Simulation summary

[transition-state theory on r²SCAN+rVV10 (no better than guessing on published processes)] clean Mo(110) vs. amorphous SiO2 with 4.1 OH/nm², initial uptake of tetrakis(dimethylamido)molybdenum after the inhibitor acetylacetone (enol) (100 Pa; a layer with a one-molecule gap in each cell wherever it stays), p_precursor = 10 Pa (remark: this method missed its lab check on sticking probabilities; first steps on ideal surfaces, not a film's selectivity; one patch of a glass that a learned potential made; the slab has a lower form; this approach missed its lab check on selectivity; uptake on Mo(110) may be too high; uptake on SiO2 may be too high): log10 of the uptake rate on Mo(110) over that on SiO2 (150 °C) = -9.6, log10 of the uptake rate on Mo(110) over that on SiO2 (250 °C) = -9.6, log10 of the uptake rate on Mo(110) over that on SiO2 (350 °C) = -9.5